MoGa₃ [C2/m, no. 12] was studied in r2SCAN meta-GGA, where its mean Bader basin volume (Mo) equals 16.9 Å³ and its mean Bader basin volume (Ga) equals 14.6 Å³.